Simulation summary

At the DFT (PBE) level, Ru2RhNi in P3m1 shows a density of 11.39 g/cm3, a mean NN distance of 2.588 Å, a lattice parameter a of 2.700 Å, a lattice parameter c of 8.397 Å and an average Rh-site bond length (12 nearest neighbors) of 2.673 Å.
At the DFT (PBE) level, hexagonal LiIr6P4 in P-6m2 shows a density of 13.63 g/cm3, a mean NN distance of 2.401 Å, a lattice parameter a of 7.017 Å, a lattice parameter c of 3.667 Å and an Ir-site bond distance averaged over the first neighbor shell of 2.602 Å.